{"formula": "Ti2BC", "sg": "C2/m", "case": "(113) surface", "xc": "DFT (r2SCAN)", "surface energy γ [J/m²]": 2.42}
{"formula": "delafossite CuYO2", "sg": "R-3m, #166", "xc": "the learned potential PET-MAD, at its own relaxed structure and not DFT's", "MLIP-relaxed volume [A^3/atom]": 15.30, "formation energy ΔE_f with structures relaxed and evaluated by a machine-learned interatomic potential [eV atom⁻¹]": -2.602, "ΔE_MLIP vs. competing phases (all phases MLIP-relaxed) [meV/atom]": 18}